Simulation summary

At the HSE06 hybrid DFT level, Ba<sub>2</sub>InAlTe<sub>5</sub> (Cmc2<sub>1</sub>, orthorhombic) shows a calculated minimum direct band gap of 1.36 eV, a calculated E<sub>g</sub> (with SOC) of 1.11 eV and a calculated minimum direct band gap with spin-orbit coupling of 1.11 eV.
At the HSE06 hybrid DFT level, BaV<sub>6</sub>Se<sub>8</sub> (R-3, rhombohedral) shows a calculated minimum direct band gap of 0.94 eV.
At the HSE06 hybrid DFT level, Tl<sub>2</sub>ZrW<sub>3</sub>O<sub>12</sub> (C2, monoclinic) shows a calculated minimum direct band gap of 4.39 eV, a calculated E<sub>g</sub> (with SOC) of 4.28 eV and a calculated minimum direct band gap with spin-orbit coupling of 4.34 eV.
At the HSE06 hybrid DFT level, Fe<sub>7</sub>Si<sub>2</sub>O<sub>12</sub> (C2/c, monoclinic) shows a calculated minimum direct band gap of 0.91 eV.
According to HSE06 hybrid DFT, CuInZrSe<sub>2</sub>S (Cmcm, orthorhombic) has a calculated minimum direct band gap of 0.79 eV and a calculated E<sub>g</sub> (with SOC) of 0.78 eV.
At the HSE06 hybrid DFT level, CaInUCl<sub>6</sub> (P-31c, trigonal) shows a calculated minimum direct band gap of 3.06 eV.
According to HSE06 hybrid DFT, Li2MnPaSe4 (I-4m2) has a calculated minimum direct band gap of 1.84 eV.
According to HSE06 hybrid DFT, Na<sub>2</sub>MnP<sub>2</sub>O<sub>7</sub> (P1, triclinic) has a calculated minimum direct band gap of 4.82 eV.
At the HSE06 hybrid DFT level, C<sub>19</sub>H<sub>12</sub>CoN<sub>4</sub>O<sub>4</sub> (Cc, monoclinic) shows a calculated minimum direct band gap of 2.74 eV.
According to HSE06 hybrid DFT, C2H6ClN3OS (P21/c) has a calculated minimum direct band gap of 4.90 eV and a calculated E<sub>g</sub> (with SOC) of 4.79 eV.
According to r2SCAN+rVV10, C18H20Cl6N2O2Pt (P-1) has a calculated minimum direct band gap of 2.46 eV and a calculated E<sub>g</sub> (with SOC) of 2.28 eV.
At the r2SCAN meta-GGA level, CuPO<sub>4</sub> (Pnma, orthorhombic) shows a calculated minimum direct band gap of 0.10 eV.